Computed values

compound & system & theory & remark & Arrhenius E$_{a}$ of the reaction from the adsorbed state at 250 °C [eV] & log10(ν / s⁻¹) of the reaction out of the adsorbed state at 250 °C & log10 of the forward rate constant from the adsorbed state (s⁻¹) at 250 °C & log k$_{b}$ (base 10, backward reaction, s⁻¹) at 250 °C & log10 of the reactive uptake coefficient at 250 °C \\
\hline
α-cristobalite SiO$_{2}$(101) surface with 4.9 NH$_{2}$ groups per nm² & reaction NH2* + aniline → NHPh* + NH3, 1.63 nm² cell, gas at 10 Pa & transition-state theory on r2SCAN+rVV10 & this method missed its lab check on sticking probabilities; the slab has a lower form; the surface is metastable, as it has a lower form & 1.44 & 11.7 & -2.2 & -1.8 & -13.2 \\